DFT results

Calculations on wurtzite beryllia ((10-10)-plane biaxial strain: +2%, cell clamped out of plane) with HSE06+BSE yield a binding energy of the lowest direct exciton of 0.636 eV, an energy of the lowest bright exciton of 8.470 eV and a refractive index at 589 nm with excitons of 1.797. When unstrained BeO (bromellite (wurtzite type), P63mc) is measured, the refractive index is 1.719 (at 589 nm). When unstrained BeO (wurtzite, P63mc) is measured, the exciton binding energy is 175 meV.